DFT results

An In atom (neighbours O at 2.07, 2.10, 2.10, 2.16 and 2.44 Å; nearest metal In at 3.13 Å; 3.77 Å from the defect) at interstitial H (charge +1; as a hydroxyl; nearest metals Ga at 2.6 Å, Zn at 2.7 Å, In at 2.7 Å, In at 3.0 Å and In at 3.0 Å) in melt-quenched amorphous InGaZnO4 (quench rate 270 K/ps) was studied in r2SCAN (remark: not checked against measurements; a learned potential made the glass; includes a lasting rearrangement of the glass; without the cell's charged background, about 0.2 eV higher per unit of positive charge; with the core hole its sign may differ), where its In 1s XPS binding energy shift (initial-state approximation) referenced to the mean of all In sites in the defect-free film equals 0.21 eV and its initial-state In 1s core-level binding energy shift relative to the same atom in the defect-free structure equals -0.29 eV.